Ag₃Cu₃Sn₂ in Pm, #6 (+0.8% axial strain in the [001] direction) was studied in PET-OMat-S (machine-learned potential), where its energy relative to the unstrained cell equals 0.162 meV/atom and its uniaxial stress, positive in tension equals 0.368 GPa.